rhombohedral Al2O3 (space group R-3c), (01-12) cleavage through a layer of substitutional Ca on Al sites, corundum-type structure, 2.05 Ca per nm² or 1 per 2 primitive cells of the plane, neutral cell, cut between atomic planes 1.35 Å apart, with O outermost on both sides by r2SCAN+rVV10 on r2SCAN geometries (remark: not checked against measurements) => change in the rigid work of separation per Ca atom (from the pure crystal's) -1.26 eV, peak traction (in rigid separation, estimated at r2SCAN's peak opening) 40.8 GPa, relative change in the peak traction (from the pure crystal's, estimated at r2SCAN's peak opening) -8.2 %